According to HSE06, lithium at a substitutional site in cubic diamond (C) (charge -2, spin 1/2, about C3v symmetry, nucleus: C with 3 C at 1.49 Å and 1 Li at 1.86 Å, with the most spin) has a principal ¹³C hyperfine coupling constant of smallest magnitude of 117 MHz, a middle principal component of the carbon-13 HFC tensor (ordered by magnitude) of 117 MHz, a ¹³C hyperfine principal value Azz (largest in magnitude) of 282 MHz and a part of the ¹³C hyperfine constant a_iso due to core-electron spin polarization of -62.7 MHz. According to DD-r2SCAN, the complex formed by the oxygen self-interstitial and a hydrogen interstitial defect in monoclinic HfO2 (spin state with total moment 1 μB for defect charge +2 and 0 μB for defect charge +1, metastable form of the defect at charge +2) (remark: the pair isn't bound at some charges; the carrier changes its orbital on the way; one charge is only metastable; the host also self-traps holes; from an extrapolated curve; such barriers missed their lab check, and real ones can be far lower) has a classical hole capture barrier at charge +1 from the configuration coordinate diagram of 0.09 eV. At the PBEsol on HSE06 geometries level, the complex formed by aluminum-site hafnium and aluminum-site germanium in 2H-AlN (charge +1, spin 1/2, about C1 symmetry, nucleus: Al with 4 N at 1.88 to 1.90 Å, 5.3 Å from the atom with the most spin) (remark: this charge is never the stable one; the isotropic part lacks core polarization) shows a ²⁷Al isotropic hyperfine coupling constant of 21.1 MHz and a ²⁷Al anisotropic hyperfine constant b (A∥ = a + 2b) of 0.88 MHz. According to PBEsol on rescaled r2SCAN geometries, the substitutional-interstitial Cu-C pair (Cu on the Ru site) in RuAl [No. 221] (CsCl prototype, 108-site supercell, pair distance 2.25 Å, 4 common host neighbours, C coordinated by 2 Al and 3 Ru) (remark: not checked against measurements) has a binding energy Eb (positive values indicate an attractive interaction) of -0.396 eV.